formula & symmetry & theory & compression modulus [GPa] \\
\hline
cubic Ag₃Pt & Pm3̄m, #221 & DFT (PBEsol) & 153 \\
tetragonal Co₅Ta₄V & P4/mmm, #123 & MACE-MPA-0 (machine-learned potential) & 197 \\